First-principles data

We ran HSE06 hybrid DFT on F on C's site next to N on C's site in 4H-SiC (P63mc) (in its lowest form at each charge) (remark: the pair may not be bound; not checked against measurements) and found that its formation enthalpy change ΔHf of the defect (q = +2, EF = E_VBM) at -1.5% hydrostatic volumetric strain is 33 meV, its formation enthalpy change ΔHf of the defect (q = +2, EF = E_VBM) at +1.5% hydrostatic volumetric strain is -36 meV, its E_form(ε_biax = -2%) − E_form(ε_biax = 0), (001) plane, q = +2, EF = EV is 40 meV, its E_form(ε_biax = +2%) − E_form(ε_biax = 0), (001) plane, q = +2, EF = EV is 139 meV, its change in defect formation energy at -1% strain under uniaxial stress along [100] for charge state +2, most favorable orientation, Fermi level at the VBM is -5 meV and its change in defect formation energy at +1% strain under uniaxial stress along [100] for charge state +2, most favorable orientation, Fermi level at the VBM is 3 meV. When the point defect Mo(Al) in fcc Al is calculated with DFT (PBEsol) (remark: this method missed its lab check), the hydrostatic strain-induced shift in formation energy at ΔV/V = -1.5% is -38 meV, the hydrostatic strain-induced shift in formation energy at ΔV/V = +1.5% is 40 meV, the formation energy shift under -2% in-plane biaxial strain on (111) is -59 meV, the formation energy shift under +2% in-plane biaxial strain on (111) is 69 meV, the ΔEf at -1% strain under uniaxial stress along [100] is -8 meV and the ΔEf at +1% strain under uniaxial stress along [100] is 10 meV. When interstitial Ta in diamond cubic Si (Fd-3m) (in its lowest form at each charge) is calculated with HSE06 hybrid DFT, the formation enthalpy change ΔHf of the defect (q = +2, EF = E_VBM) at -1.5% hydrostatic volumetric strain is 108 meV, the formation enthalpy change ΔHf of the defect (q = +2, EF = E_VBM) at +1.5% hydrostatic volumetric strain is -102 meV, the strain-induced change in formation energy of the defect in charge state +2 with the Fermi level at the valence band maximum, most favourable orientation, (001) biaxial strain of -2% is 372 meV, the strain-induced change in formation energy of the defect in charge state +2 with the Fermi level at the valence band maximum, most favourable orientation, (001) biaxial strain of +2% is 167 meV, the change in defect formation energy at -1% strain under uniaxial stress along [110] for charge state +2, most favorable orientation, Fermi level at the VBM is 188 meV and the change in defect formation energy at +1% strain under uniaxial stress along [110] for charge state +2, most favorable orientation, Fermi level at the VBM is 37 meV. When the point defect F(O) in ordered Hf0.5Zr0.5O2 (#7) (ordered alloy, lowest-energy configuration for each charge state) is calculated with HSE06 hybrid DFT (remark: not checked against measurements), the formation enthalpy change ΔHf of the defect (q = -1, EF = E_VBM) at -1.5% hydrostatic volumetric strain is 92 meV, the formation enthalpy change ΔHf of the defect (q = -1, EF = E_VBM) at +1.5% hydrostatic volumetric strain is -103 meV, the E_form(ε_biax = -2%) − E_form(ε_biax = 0), (001) plane, q = -1, EF = EV is -59 meV, the formation energy relative to the unstrained crystal at -1% strain under [100] uniaxial stress, charge -1, Fermi energy at the valence band edge is -26 meV and the formation energy relative to the unstrained crystal at +1% strain under [100] uniaxial stress, charge -1, Fermi energy at the valence band edge is 15 meV. We ran HSE06 hybrid DFT on the Al(Zn)–N(O) pair in InGaZnO4 (#10) (ordered cations, ground-state configuration in each charge state) (remark: the supercell may bias an open shell's anisotropy; not checked against measurements) and found that its formation enthalpy change ΔHf of the defect (q = +1, EF = E_VBM) at -1.5% hydrostatic volumetric strain is -11 meV, its formation enthalpy change ΔHf of the defect (q = +1, EF = E_VBM) at +1.5% hydrostatic volumetric strain is 7 meV, its E_form(ε_biax = -2%) − E_form(ε_biax = 0), (001) plane, q = +1, EF = EV is -230 meV, its E_form(ε_biax = +2%) − E_form(ε_biax = 0), (001) plane, q = +1, EF = EV is 196 meV, its formation energy relative to the unstrained crystal at -1% strain under [100] uniaxial stress, charge +1, Fermi energy at the valence band edge is -32 meV and its formation energy relative to the unstrained crystal at +1% strain under [100] uniaxial stress, charge +1, Fermi energy at the valence band edge is 31 meV. When a vacancy of Al in θ-Al2O3 (C2/m) (in its lowest form at each charge) is calculated with HSE06 hybrid DFT (remark: a doubtful state; not checked against measurements), the formation enthalpy change ΔHf of the defect (q = -3, EF = E_VBM) at -1.5% hydrostatic volumetric strain is -24 meV, the formation enthalpy change ΔHf of the defect (q = -3, EF = E_VBM) at +1.5% hydrostatic volumetric strain is 6 meV, the E_form(ε_biax = -2%) − E_form(ε_biax = 0), (001) plane, q = -3, EF = EV is -536 meV, the E_form(ε_biax = +2%) − E_form(ε_biax = 0), (001) plane, q = -3, EF = EV is 356 meV, the formation energy relative to the unstrained crystal at -1% strain under [100] uniaxial stress, charge -3, Fermi energy at the valence band edge is 24 meV and the formation energy relative to the unstrained crystal at +1% strain under [100] uniaxial stress, charge -3, Fermi energy at the valence band edge is -32 meV. When Ge on N's site in wurtzite AlN (P63mc) (in its lowest form at each charge) is calculated with HSE06 hybrid DFT (remark: not checked against measurements), the change in defect formation energy at -1.5% volumetric strain under hydrostatic deformation, charge state 0 is 370 meV, the change in defect formation energy at +1.5% volumetric strain under hydrostatic deformation, charge state 0 is -363 meV, the change in defect formation energy at -2% biaxial strain in the (001) plane for charge state 0 is 627 meV, the change in defect formation energy at +2% biaxial strain in the (001) plane for charge state 0 is -828 meV, the formation enthalpy change of the defect in charge state 0 with uniaxial loading along [100] to -1% strain, preferred orientation is 60 meV and the formation enthalpy change of the defect in charge state 0 with uniaxial loading along [100] to +1% strain, preferred orientation is -161 meV. We ran DFT (PBEsol) on the point defect Ag(Cu) in θ-CuAl2 (#140) (remark: not checked against measurements) and found that its hydrostatic strain-induced shift in formation energy at ΔV/V = -1.5% is 90 meV, its hydrostatic strain-induced shift in formation energy at ΔV/V = +1.5% is -86 meV, its formation energy shift under -2% in-plane biaxial strain on (001) is 130 meV, its formation energy shift under +2% in-plane biaxial strain on (001) is -106 meV, its ΔEf at -1% strain under uniaxial stress along [100] is 20 meV and its ΔEf at +1% strain under uniaxial stress along [100] is -19 meV. When Pt on Si's site in alpha-quartz SiO2 (P3221) (in its lowest form at each charge) is calculated with HSE06 hybrid DFT (remark: a doubtful state; the supercell may bias an open shell's anisotropy; depends on the cell's size; not checked against measurements), the formation enthalpy change ΔHf of the defect (q = -1, EF = E_VBM) at -1.5% hydrostatic volumetric strain is 116 meV, the formation enthalpy change ΔHf of the defect (q = -1, EF = E_VBM) at +1.5% hydrostatic volumetric strain is -108 meV, the E_form(ε_biax = -2%) − E_form(ε_biax = 0), (001) plane, q = -1, EF = EV is 218 meV, the E_form(ε_biax = +2%) − E_form(ε_biax = 0), (001) plane, q = -1, EF = EV is -175 meV, the change in defect formation energy at -1% strain under uniaxial stress along [100] for charge state -1, most favorable orientation, Fermi level at the VBM is -7 meV and the change in defect formation energy at +1% strain under uniaxial stress along [100] for charge state -1, most favorable orientation, Fermi level at the VBM is -97 meV. We ran HSE06 hybrid DFT on the point defect Te(O) in monoclinic HfO2 (#14) (lowest-energy configuration for each charge state) (remark: not checked against measurements) and found that its formation enthalpy change ΔHf of the defect (q = +2, EF = E_VBM) at -1.5% hydrostatic volumetric strain is 272 meV, its formation enthalpy change ΔHf of the defect (q = +2, EF = E_VBM) at +1.5% hydrostatic volumetric strain is -314 meV, its E_form(ε_biax = -2%) − E_form(ε_biax = 0), (001) plane, q = +2, EF = EV is 698 meV, its E_form(ε_biax = +2%) − E_form(ε_biax = 0), (001) plane, q = +2, EF = EV is -799 meV, its formation energy relative to the unstrained crystal at -1% strain under [100] uniaxial stress, charge +2, Fermi energy at the valence band edge is 69 meV and its formation energy relative to the unstrained crystal at +1% strain under [100] uniaxial stress, charge +2, Fermi energy at the valence band edge is -84 meV. We ran HSE06 hybrid DFT on a technetium dopant on a gallium site in GaN (ground-state configuration in each charge state) (remark: not checked against measurements) and found that its formation enthalpy change ΔHf of the defect (q = +1, EF = E_VBM) at -1.5% hydrostatic volumetric strain is 63 meV, its formation enthalpy change ΔHf of the defect (q = +1, EF = E_VBM) at +1.5% hydrostatic volumetric strain is -60 meV, its E_form(ε_biax = -2%) − E_form(ε_biax = 0), (001) plane, q = +1, EF = EV is 244 meV, its E_form(ε_biax = +2%) − E_form(ε_biax = 0), (001) plane, q = +1, EF = EV is -101 meV, its change in defect formation energy at -1% strain under uniaxial stress along [100] for charge state +1, most favorable orientation, Fermi level at the VBM is 68 meV and its change in defect formation energy at +1% strain under uniaxial stress along [100] for charge state +1, most favorable orientation, Fermi level at the VBM is -14 meV. When N on C's site next to Si on C's site in C (Fd-3m) (in its lowest form at each charge) is calculated with HSE06 hybrid DFT, the change in defect formation energy at -1.5% volumetric strain under hydrostatic deformation, charge state 0 is 450 meV, the change in defect formation energy at +1.5% volumetric strain under hydrostatic deformation, charge state 0 is -441 meV, the change in defect formation energy at -2% biaxial strain in the (001) plane, most favorable orientation, charge state 0 is 855 meV, the change in defect formation energy at +2% biaxial strain in the (001) plane, most favorable orientation, charge state 0 is -1130 meV, the formation enthalpy change of the defect in charge state 0 with uniaxial loading along [110] to -1% strain, preferred orientation is 189 meV and the formation enthalpy change of the defect in charge state 0 with uniaxial loading along [110] to +1% strain, preferred orientation is -371 meV. We ran DFT (PBEsol) on the point defect S(Mo) in body-centered cubic Mo (remark: a doubtful electronic state; this method missed its lab check) and found that its hydrostatic strain-induced shift in formation energy at ΔV/V = -1.5% is -105 meV, its hydrostatic strain-induced shift in formation energy at ΔV/V = +1.5% is 84 meV, its formation energy shift under -2% in-plane biaxial strain on (110), energetically preferred orientation is -209 meV, its formation energy shift under +2% in-plane biaxial strain on (110), energetically preferred orientation is 31 meV, its ΔE_form (-1% strain, uniaxial stress ∥ [100], most stable orientation) is -42 meV and its ΔE_form (+1% strain, uniaxial stress ∥ [100], most stable orientation) is 21 meV. When Al on Sn's site in rutile SnO2 (P42/mnm) (in its lowest form at each charge) is calculated with HSE06 hybrid DFT (remark: the supercell may bias an open shell's anisotropy; not checked against measurements), the formation enthalpy change ΔHf of the defect (q = +1, EF = E_VBM) at -1.5% hydrostatic volumetric strain is -106 meV, the formation enthalpy change ΔHf of the defect (q = +1, EF = E_VBM) at +1.5% hydrostatic volumetric strain is 93 meV, the E_form(ε_biax = -2%) − E_form(ε_biax = 0), (001) plane, q = +1, EF = EV is -158 meV, the E_form(ε_biax = +2%) − E_form(ε_biax = 0), (001) plane, q = +1, EF = EV is 76 meV, the change in defect formation energy at -1% strain under uniaxial stress along [100] for charge state +1, most favorable orientation, Fermi level at the VBM is -20 meV and the change in defect formation energy at +1% strain under uniaxial stress along [100] for charge state +1, most favorable orientation, Fermi level at the VBM is 5 meV. We ran HSE06 hybrid DFT on N on O's site next to a vacancy of O in hexagonal La2O3 (P-3m1) (in its lowest form at each charge) (remark: not checked against measurements) and found that its formation enthalpy change ΔHf of the defect (q = +1, EF = E_VBM) at -1.5% hydrostatic volumetric strain is 44 meV, its formation enthalpy change ΔHf of the defect (q = +1, EF = E_VBM) at +1.5% hydrostatic volumetric strain is -51 meV, its E_form(ε_biax = -2%) − E_form(ε_biax = 0), (001) plane, q = +1, EF = EV is -12 meV, its E_form(ε_biax = +2%) − E_form(ε_biax = 0), (001) plane, q = +1, EF = EV is 38 meV, its change in defect formation energy at -1% strain under uniaxial stress along [100] for charge state +1, most favorable orientation, Fermi level at the VBM is 25 meV and its change in defect formation energy at +1% strain under uniaxial stress along [100] for charge state +1, most favorable orientation, Fermi level at the VBM is 3 meV. When interstitial Li in diamond-cubic Ge (Fd-3m) (in its lowest form at each charge) is calculated with HSE06 hybrid DFT, the formation enthalpy change ΔHf of the defect (q = +1, EF = E_VBM) at -1.5% hydrostatic volumetric strain is 57 meV, the formation enthalpy change ΔHf of the defect (q = +1, EF = E_VBM) at +1.5% hydrostatic volumetric strain is -55 meV, the E_form(ε_biax = -2%) − E_form(ε_biax = 0), (001) plane, q = +1, EF = EV is 203 meV, the E_form(ε_biax = +2%) − E_form(ε_biax = 0), (001) plane, q = +1, EF = EV is 85 meV, the formation energy relative to the unstrained crystal at -1% strain under [110] uniaxial stress, charge +1, Fermi energy at the valence band edge is 92 meV and the formation energy relative to the unstrained crystal at +1% strain under [110] uniaxial stress, charge +1, Fermi energy at the valence band edge is 20 meV. When Cr on Ga's site in beta-Ga2O3 (C2/m) (in its lowest form at each charge) is calculated with HSE06 hybrid DFT (remark: the supercell may bias an open shell's anisotropy; not checked against measurements), the formation enthalpy change ΔHf of the defect (q = +2, EF = E_VBM) at -1.5% hydrostatic volumetric strain is 22 meV, the formation enthalpy change ΔHf of the defect (q = +2, EF = E_VBM) at +1.5% hydrostatic volumetric strain is -27 meV, the E_form(ε_biax = -2%) − E_form(ε_biax = 0), (001) plane, q = +2, EF = EV is 9 meV, the E_form(ε_biax = +2%) − E_form(ε_biax = 0), (001) plane, q = +2, EF = EV is 136 meV, the formation energy relative to the unstrained crystal at -1% strain under [100] uniaxial stress, charge +2, Fermi energy at the valence band edge is 1 meV and the formation energy relative to the unstrained crystal at +1% strain under [100] uniaxial stress, charge +2, Fermi energy at the valence band edge is -3 meV. When the As(Ga)–O(As) pair in zinc-blende GaAs (#216) (lowest-energy configuration for each charge state) is calculated with HSE06 hybrid DFT, the formation enthalpy change ΔHf of the defect (q = +1, EF = E_VBM) at -1.5% hydrostatic volumetric strain is -114 meV, the formation enthalpy change ΔHf of the defect (q = +1, EF = E_VBM) at +1.5% hydrostatic volumetric strain is 107 meV, the strain-induced change in formation energy of the defect in charge state +1 with the Fermi level at the valence band maximum, most favourable orientation, (001) biaxial strain of -2% is -120 meV, the strain-induced change in formation energy of the defect in charge state +1 with the Fermi level at the valence band maximum, most favourable orientation, (001) biaxial strain of +2% is 281 meV, the change in defect formation energy at -1% strain under uniaxial stress along [110] for charge state +1, most favorable orientation, Fermi level at the VBM is -52 meV and the change in defect formation energy at +1% strain under uniaxial stress along [110] for charge state +1, most favorable orientation, Fermi level at the VBM is 4 meV. When the Va(O)–H(i) pair in bixbyite In2O3 (lowest-energy configuration for each charge state) is calculated with HSE06 hybrid DFT (remark: the pair may not be bound; not checked against measurements), the formation enthalpy change ΔHf of the defect (q = +3, EF = E_VBM) at -1.5% hydrostatic volumetric strain is 147 meV, the formation enthalpy change ΔHf of the defect (q = +3, EF = E_VBM) at +1.5% hydrostatic volumetric strain is -149 meV, the strain-induced change in formation energy of the defect in charge state +3 with the Fermi level at the valence band maximum, most favourable orientation, (001) biaxial strain of -2% is 230 meV, the strain-induced change in formation energy of the defect in charge state +3 with the Fermi level at the valence band maximum, most favourable orientation, (001) biaxial strain of +2% is -164 meV, the change in defect formation energy at -1% strain under uniaxial stress along [110] for charge state +3, most favorable orientation, Fermi level at the VBM is 24 meV and the change in defect formation energy at +1% strain under uniaxial stress along [110] for charge state +3, most favorable orientation, Fermi level at the VBM is -58 meV. When La on Ca's site in CaF2 (Fm-3m) (in its lowest form at each charge) is calculated with HSE06 hybrid DFT (remark: not checked against measurements), the formation enthalpy change ΔHf of the defect (q = +1, EF = E_VBM) at -1.5% hydrostatic volumetric strain is 80 meV, the formation enthalpy change ΔHf of the defect (q = +1, EF = E_VBM) at +1.5% hydrostatic volumetric strain is -76 meV, the strain-induced change in formation energy of the defect in charge state +1 with the Fermi level at the valence band maximum, most favourable orientation, (001) biaxial strain of -2% is 226 meV, the strain-induced change in formation energy of the defect in charge state +1 with the Fermi level at the valence band maximum, most favourable orientation, (001) biaxial strain of +2% is -31 meV, the change in defect formation energy at -1% strain under uniaxial stress along [110] for charge state +1, most favorable orientation, Fermi level at the VBM is 28 meV and the change in defect formation energy at +1% strain under uniaxial stress along [110] for charge state +1, most favorable orientation, Fermi level at the VBM is -5 meV. When the point defect Zn(Si) in sinoite (Si2N2O) (lowest-energy configuration for each charge state) is calculated with HSE06 hybrid DFT (remark: not checked against measurements), the formation enthalpy change ΔHf of the defect (q = -2, EF = E_VBM) at -1.5% hydrostatic volumetric strain is 191 meV, the formation enthalpy change ΔHf of the defect (q = -2, EF = E_VBM) at +1.5% hydrostatic volumetric strain is -195 meV, the E_form(ε_biax = -2%) − E_form(ε_biax = 0), (001) plane, q = -2, EF = EV is 442 meV, the E_form(ε_biax = +2%) − E_form(ε_biax = 0), (001) plane, q = -2, EF = EV is -488 meV, the formation energy relative to the unstrained crystal at -1% strain under [100] uniaxial stress, charge -2, Fermi energy at the valence band edge is 114 meV and the formation energy relative to the unstrained crystal at +1% strain under [100] uniaxial stress, charge -2, Fermi energy at the valence band edge is -130 meV. We ran DFT (PBEsol) on O on C's site in rock-salt TaC (Fm-3m) (remark: not checked against measurements) and found that its hydrostatic strain-induced shift in formation energy at ΔV/V = -1.5% is 38 meV, its hydrostatic strain-induced shift in formation energy at ΔV/V = +1.5% is -44 meV, its formation energy shift under -2% in-plane biaxial strain on (001) is 57 meV, its formation energy shift under +2% in-plane biaxial strain on (001) is -118 meV, its ΔEf at -1% strain under uniaxial stress along [100] is 18 meV and its ΔEf at +1% strain under uniaxial stress along [100] is -23 meV. We ran DFT (PBEsol) on Hf on Mo's site in alpha-MoSi2 (I4/mmm) (remark: not checked against measurements) and found that its hydrostatic strain-induced shift in formation energy at ΔV/V = -1.5% is 136 meV, its hydrostatic strain-induced shift in formation energy at ΔV/V = +1.5% is -135 meV, its formation energy shift under -2% in-plane biaxial strain on (001) is 166 meV, its formation energy shift under +2% in-plane biaxial strain on (001) is -189 meV, its ΔEf at -1% strain under uniaxial stress along [100] is 17 meV and its ΔEf at +1% strain under uniaxial stress along [100] is -47 meV. When the point defect Ga(Ge) in tetragonal GeO2 (lowest-energy configuration for each charge state) is calculated with HSE06 hybrid DFT (remark: not checked against measurements), the formation enthalpy change ΔHf of the defect (q = -1, EF = E_VBM) at -1.5% hydrostatic volumetric strain is 76 meV, the formation enthalpy change ΔHf of the defect (q = -1, EF = E_VBM) at +1.5% hydrostatic volumetric strain is -73 meV, the E_form(ε_biax = -2%) − E_form(ε_biax = 0), (001) plane, q = -1, EF = EV is 132 meV, the E_form(ε_biax = +2%) − E_form(ε_biax = 0), (001) plane, q = -1, EF = EV is -95 meV, the formation energy relative to the unstrained crystal at -1% strain under [100] uniaxial stress, charge -1, Fermi energy at the valence band edge is 22 meV and the formation energy relative to the unstrained crystal at +1% strain under [100] uniaxial stress, charge -1, Fermi energy at the valence band edge is -10 meV. We ran HSE06 hybrid DFT on F on O's site in anatase TiO2 (I41/amd) (in its lowest form at each charge) (remark: not checked against measurements) and found that its formation enthalpy change ΔHf of the defect (q = +1, EF = E_VBM) at -1.5% hydrostatic volumetric strain is 40 meV, its E_form(ε_biax = -2%) − E_form(ε_biax = 0), (001) plane, q = +1, EF = EV is 4 meV and its change in defect formation energy at -1% strain under uniaxial stress along [100] for charge state +1, most favorable orientation, Fermi level at the VBM is -2 meV. When interstitial Ta in β-Si3N4 (P63/m) (in its lowest form at each charge) is calculated with HSE06 hybrid DFT (remark: the supercell may bias an open shell's anisotropy; not checked against measurements), the formation enthalpy change ΔHf of the defect (q = +2, EF = E_VBM) at -1.5% hydrostatic volumetric strain is 92 meV, the formation enthalpy change ΔHf of the defect (q = +2, EF = E_VBM) at +1.5% hydrostatic volumetric strain is -88 meV, the E_form(ε_biax = -2%) − E_form(ε_biax = 0), (001) plane, q = +2, EF = EV is 270 meV, the E_form(ε_biax = +2%) − E_form(ε_biax = 0), (001) plane, q = +2, EF = EV is -197 meV, the change in defect formation energy at -1% strain under uniaxial stress along [100] for charge state +2, most favorable orientation, Fermi level at the VBM is 49 meV and the change in defect formation energy at +1% strain under uniaxial stress along [100] for charge state +2, most favorable orientation, Fermi level at the VBM is -20 meV. We ran HSE06 hybrid DFT on the point defect Fe(i) in zinc-blende Si0.5Ge0.5 (#216) (ordered alloy, lowest-energy configuration for each charge state) (remark: not checked against measurements) and found that its formation enthalpy change ΔHf of the defect (q = +1, EF = E_VBM) at -1.5% hydrostatic volumetric strain is 59 meV, its formation enthalpy change ΔHf of the defect (q = +1, EF = E_VBM) at +1.5% hydrostatic volumetric strain is -56 meV, its strain-induced change in formation energy of the defect in charge state +1 with the Fermi level at the valence band maximum, most favourable orientation, (001) biaxial strain of -2% is 199 meV, its strain-induced change in formation energy of the defect in charge state +1 with the Fermi level at the valence band maximum, most favourable orientation, (001) biaxial strain of +2% is 74 meV, its change in defect formation energy at -1% strain under uniaxial stress along [110] for charge state +1, most favorable orientation, Fermi level at the VBM is 91 meV and its change in defect formation energy at +1% strain under uniaxial stress along [110] for charge state +1, most favorable orientation, Fermi level at the VBM is 14 meV.